thermal ALD of Ir on Ir(111) from IrCp(CO)2, then N2O (doses: 10 Pa for 2 s then 100 Pa for 10 s, with 5 s purges) was studied in a mean-field microkinetic model on rev-vdW-DF2 (worse than guessing on published processes) (remark: this model missed its lab check; the precursor already loosens a ligand as it lands; the model has no sink for the precursor's carbon, so any that stays limits growth; no growth of Ir, with solid C favoured; that may be false, as this functional puts deposition too far uphill), where its net growth per cycle (GPC) of Ir at 100 °C equals 0.00 atoms/nm² and its net growth per cycle (GPC) of Ir at 200 °C equals 0.00 atoms/nm².

the polar Pca2₁ phase of ZrO2 with 3.12 cat.% Ba and compensating vacancies on 1.56% of O sites ((111)-oriented film at +3% biaxial strain, single Zr31BaO63 special quasirandom structure, lowest unconstrained polarization-switching path found for 32 formula units) was studied in r2SCAN+rVV10, where its V_TS per cation equals 35.09 Å^3 and its calculated bandgap energy (at the transition state) equals 4.20 eV.

Within r2SCAN + Boltzmann transport with a constant relaxation time, K2Mg5Sn3 (I4/mmm) (r2SCAN structure) (remark: this method missed its lab check on Hall coefficients for a constant mean free path; a component's sign depends on the scattering that is assumed; so anisotropic that a polycrystal's value can lie far from the mean) is found to have an ordinary Hall coefficient for B ∥ a and ω_cτ ≪ 1 at 295 K (R_H < 0 for electrons) of -3.77 ×10⁻¹⁰ m³/C, a 295 K low-field ordinary Hall coefficient (B along c, electrons negative, holes positive) of 45.7 ×10⁻¹⁰ m³/C and a low-field ordinary Hall constant at 295 K, averaged over field directions (positive if hole-like) of 12.7 ×10⁻¹⁰ m³/C.

Within HISS, interstitial H near the interface of Al2O3 on Al0.25Ga0.75N(0001) (5.0 Å into the Al0.25Ga0.75N from interface 2, the N face, (000-1), of Al0.25Ga0.75N against Al2O3, bonded to 1 Ga + 1 N at charge +1, bonded to 1 Al + 2 Ga at charge -1) (remark: one site in one model; the same calculation in HSE06 missed its lab check) is found to have a Fermi level position above the Al0.25Ga0.75N VBM where the stable charge state changes between +1 and -1 of 3.38 eV.

A vacancy of O in wurtzite ZnO (P63mc) (in its lowest form at each charge) was studied in hybrid DFT (HSE06) (remark: not checked against measurements), where its (0/2+) CTL above the VBM equals 1.75 eV, its rate of change with pressure of E_T − E_V for the (+2/0) level equals -70 meV/GPa and its shift per unit pressure of the (+2/0) trap depth measured from the conduction band edge, E_C − E_T equals 86 meV/GPa.

Within DFT (r2SCAN), wurtzite AlN with Y on 33.3% of the cation sites ((0001) film at -3% biaxial strain, one quasi-random Al32Y16N48 cell) (remark: not checked against measurements) is found to have an a lattice parameter of 3.250 Å and a c-axis lattice constant of 5.344 Å.

Within rev-vdW-DF2, the reaction SiH2I2* → SiH2I* + I* on Co/Si-terminated CoSi(100) (remark: this method missed its lab check; an adsorbate has partly split; it probably has a faster way to split) is found to have an energy barrier for the surface reaction from the adsorbed initial state of 0.10 eV.

Within transition-state theory on rev-vdW-DF2//r2SCAN+rVV10, the reaction Ru(tmm)(CO)3 → C7H5O3Ru* + H* (by C-H scission; Ru(tmm)(CO)3 = tricarbonyl(trimethylenemethane)ruthenium) at a full inhibitor layer of trimethoxy(propyl)silane (bound by Si(nPr)(OMe)3 → SiC5H13O2* + CH2O* + ½ H2; 2.0 per nm²), less one molecule per cell, on clean tungsten (110) surface (at a gas pressure of 10 Pa, in a 1.48 nm² simulation cell) (remark: not checked against measurements; the reference layer relaxed to a lower form; with estimated vibrations) is found to have an Arrhenius parameter E_a for the rate constant from the adsorbed state at 250 °C of 0.15 eV, a log10[k(250 °C)/s⁻¹] for the adsorbed precursor state reacting of 11.6, a lg(k_rev/s⁻¹), T = 250 °C of 5.7 and a log10 of the reactive sticking coefficient at 250 °C of 0.0.

Within HSE06 on r2SCAN geometries, an O atom (neighbours Ga at 1.82 Å (which has 3 O), Ga at 1.83 Å (4 O), Zn at 2.02 Å (5 O); 2.79 Å from the defect) at an O vacancy (charge +1; the missing O was bonded to 1 Ga and 2 Zn; nearest metals Ga at 1.6 Å, Zn at 2.0 Å, Zn at 2.4 Å, Ga at 2.7 Å and Ga at 2.7 Å) in a-InGaZnO4 obtained at a quenching rate of 270 K ps⁻¹ (remark: not checked against measurements; a learned potential made the glass; this form is never the stable one in HSE06) is found to have a ¹⁷O isotropic hyperfine coupling constant of -65.9 MHz, a smallest-magnitude principal value of the ¹⁷O hyperfine tensor of -57.2 MHz, an intermediate-magnitude ¹⁷O A-tensor principal component of -57.8 MHz and a largest-magnitude principal component of the oxygen-17 hyperfine interaction of -82.6 MHz.

Within DFT (LDA), polar Pca2₁ orthorhombic HfO2 ((011) thin film, 0% biaxial misfit strain, collective polarization reversal passing through the tetragonal structure) (remark: not checked against measurements) is found to have a barrier height for polarization switching of 82.4 meV per formula unit and a P_sp (half the switching charge along c) of 56.8 μC/cm2.

Within r2SCAN ΔSCF on r2SCAN+rVV10 geometries, a surface Mg atom (bonded to 5 O; 2.2 Å below the adsorbate-free surface's top heavy atom) beside intact adsorbed SiH2Cl2 on pristine MgO (100) facet (adsorbate coverage of 0.71 per nm²) (remark: its lab check passed, but had no case like this; its calibration, in a metal, may not carry over; a bond of the surface opens) is found to have a Mg 2p3/2 BE (vs. E_vac of the adsorbate-free surface, one-point calibration to experiment) of 53.63 eV.

Within DFT (PBEsol), a pseudomorphic Mo overlayer on Al(100) (remark: the same calculation in r2SCAN+rVV10 missed its lab check on wetting; a layer relaxed to another structure in this method) is found to have a per-atom energy of added monolayer 2 with the unstrained bulk metal as zero of 0.42 eV and a per-atom energy of added monolayer 3 with the unstrained bulk metal as zero of 0.28 eV.

The reaction O-H* + SiH3(NiPr2) → O-SiH3* + HNiPr2 (SiH3(NiPr2) = (diisopropylamino)silane) on methylated a-SiO2 representing SiOCH, with surface densities of 2.8 nm⁻² for Si-CH3 and 1.4 nm⁻² for OH (A = 1.45 nm² per cell) was studied in r2SCAN+rVV10 (remark: one patch of a glass that a learned potential made; the slab may have a lower form), where its Bader partial charge on the reacting O atom in the transition-state structure equals -1.59 e, its Bader partial charge on the reacting H atom in the transition-state structure equals 0.53 e, its Bader partial charge on the reacting Si atom in the transition-state structure equals 2.88 e and its Bader partial charge on the reacting N atom in the transition-state structure equals -1.39 e.

Within PBE0-D3(BJ), the gas-phase reaction Al(CH3CH(CH2)CH3)2(acac) → Al(CH3C(O)CHC(CH2)O)(CH3CH(CH2)CH3) + CH3CH(CH3)CH3 (acac: acetylacetonate) (remark: the same calculation in ωB97M-V missed its lab check on main-group barriers) is found to have an activation enthalpy ΔH‡ at 298 K, one step of 209.5 kJ/mol and a ΔS‡(298 K, 1 bar), single step of -22 J/(mol K).

A Ga atom (bonded to 4 O; 3.81 Å from the defect) at an O vacancy holding two H (charge 0; as two H on metals; the missing O was bonded to 3 Ga; nearest metals Ga at 2.0 Å, Ga at 2.0 Å, Ga at 2.5 Å, Ga at 3.2 Å and Ga at 3.6 Å) in In-Ga-O in the amorphous phase (In:Ga at. ratio 1:5) was studied in LAK on r2SCAN geometries (remark: such values missed their lab check; a learned potential made the glass), where its nuclear quadrupole coupling constant C_Q of ⁷¹Ga equals 20.4 MHz.

the Σ25 (534)[11-2] symmetric tilt grain boundary in CsCl-type NiAl was studied in DFT (r2SCAN) (remark: not checked against measurements; the work of separation may be too high; may not be converged; the cut leaves faces that lie above the crystal's plain ones), where its work of separation of the interface equals 3.42 J/m².

Within DFT (r2SCAN), α-diplatinum silicide (remark: not checked against measurements) is found to have a fraction of the Fermi surface area on open sheets of 52 %, a closed hole pocket share of the Fermi surface area of 46 % and a contribution of closed electron sheets to the total Fermi surface area of 3 %.

IrSrP (P213, no. 198) (geometry optimized at the r²SCAN level) was studied in r2SCAN + SOC, where its ballistic conductance per unit area across the (001) plane equals 0.178 ×10¹⁵ S/m², its ballistic conductance per unit area across the (110) plane equals 0.187 ×10¹⁵ S/m² and its ballistic conductance per unit area across the (111) plane equals 0.197 ×10¹⁵ S/m².

the reaction IrF6* → IrF5* + F* on Al/Ir-terminated IrAl(110) was studied in RPBE//rev-vdW-DF2 (remark: this method puts whole depositions too far uphill; the surface itself rearranges), where its surface reaction energy ΔE, each adsorbate in its own cell equals -2.32 eV.

the gas-phase dissociative electron attachment e⁻ + SnEt3 → SnEt2 + C2H5⁻ was studied in CCSD(T)//ωB97X-D3(BJ) (remark: not checked against measurements), where its reaction threshold energy from thermochemistry at 0 K equals 1.77 eV.

interstitial hydrogen near the interfaces of SiO2 on the polar basal faces of 4H-SiC (1.6 Å into the amorphous SiO2 from interface 1, the Si face, (0001), of 4H-SiC against SiO2, bonded to 1 O at charge +1, bonded to 1 Si at charge -1) was studied in hybrid DFT (HSE06) (remark: one site in one model; a metastable level; the H stays a proton, with its electrons on the stack's own atoms; its depth differs with its charge; this method missed its lab check; includes rebonding), where its total mass-weighted displacement, 0/-1 equals 5.9 amu^½ Å.

Ru2Si (Pnma, no. 62) was studied in TASK (remark: not checked against measurements), where its ρλ along the a axis at constant λ equals 15.9 ×10⁻¹⁶ Ω m², its b-axis ρ₀λ figure of merit in the constant-mean-free-path approximation equals 9.15 ×10⁻¹⁶ Ω m², its ρ₀λ product along c (constant mean free path approximation) equals 13.9 ×10⁻¹⁶ Ω m² and its direction-averaged ρ₀λ product (constant mean free path approximation) equals 12.3 ×10⁻¹⁶ Ω m².

Within scalar-relativistic PBE0, a two-atom system of uncharged Mo and Pd in free space (lowest state found, head-on (180° c.m. scattering), c.m. energies) (remark: not checked against measurements) is found to have a r_min(E = 1 eV) of 1.912 Å, a r_min(E = 3 eV) of 1.802 Å, a r_min(E = 10 eV) of 1.609 Å, a r_min(E = 30 eV) of 1.384 Å, a r_min(E = 100 eV) of 1.136 Å and a r_min(E = 300 eV) of 0.913 Å.

Within DFT (PBEsol), interstitial copper in cassiterite (stannic oxide) (at the energy minimum of the migration path) (remark: the supercell may bias an open shell's anisotropy; not checked against measurements) is found to have an algebraically smallest eigenvalue of P_ij, the elastic dipole tensor, in the +2 charge state with E_F at the valence-band edge (positive if the crystal expands) of 6.3 eV, an elastic dipole tensor, middle principal component, q = +2, E_F at VBM, positive if the defect expands the lattice of 8.6 eV and a maximum eigenvalue of the elastic dipole tensor P_ij for q = +2 and E_F = E_VBM (positive = expansive) of 13.2 eV.